Calculated properties

| Crystal | Symmetry | Case | Functional | Remark | Result |
|---|---|---|---|---|---|
| hexagonal Tl₃Cl₂Br | P-6m2 | - | MACE-MPA-0 (machine-learned potential) | - | lowest zone-center optical phonon frequency (negative if imaginary) 19.79 cm^-1 |
| cubic ThB₁₂ | Fm-3m | pressure: 5 GPa | PBEsol | - | lowest zone-center optical phonon frequency (negative if imaginary) 260.2 cm^-1 |
| LiAlSe2 | R-3m | - | optB88-vdW | - | lowest zone-center optical phonon frequency (negative if imaginary) 99.13 cm^-1 |
| 1T-HfSe2 | P-3m1 | +1.5% biaxial strain in the (0001) plane | LDA | - | lowest zone-center optical phonon frequency (negative if imaginary) 98.02 cm^-1 |
| NaBrF | I4/mmm | - | PBEsol | - | lowest zone-center optical phonon frequency (negative if imaginary) 54.77 cm^-1 |
| NiAs-type MnSe | P63/mmc | +2% biaxial strain in the (0001) plane, other dimensions held | LDA | - | lowest zone-center optical phonon frequency (negative if imaginary) 95.50 cm^-1 |
| tetragonal InAgTi₂ | P4mm | +2% axial strain in the [100] direction | LDA | - | lowest zone-center optical phonon frequency (negative if imaginary) 120.0 cm^-1 |
| monoclinic Zn₃CdS₃Se | Cm | (001)-plane biaxial strain: -0.8% | PBE | - | lowest zone-center optical phonon frequency (negative if imaginary) 50.99 cm^-1; mean high-frequency relative permittivity 6.248; long-wavelength refractive index n∞ averaged over polarisation directions 2.500 |
| hexagonal LiO | - | +0.8% axial strain in the [11-20] direction | PBE | - | lowest zone-center optical phonon frequency (negative if imaginary) 126.5 cm^-1; mean high-frequency relative permittivity 3.158; long-wavelength refractive index n∞ averaged over polarisation directions 1.777 |
| trigonal PTaC₂ | P3m1 | - | PET-MAD-S 1.6 (machine-learned potential) | doubtful: it relaxed to a cell whose proportions differ from the given one's by over 8% | lowest zone-center optical phonon frequency (negative if imaginary) 48.65 cm^-1 |
| SiGe | P3m1 | +2.4% biaxial strain in the (0001) plane | GFN1-xTB (tight binding) | - | lowest zone-center optical phonon frequency (negative if imaginary) 57.78 cm^-1 |
| monoclinic GeBiInTe₄ | P2 | - | PET-OMAD-S (machine-learned potential) | - | lowest zone-center optical phonon frequency (negative if imaginary) 31.02 cm^-1 |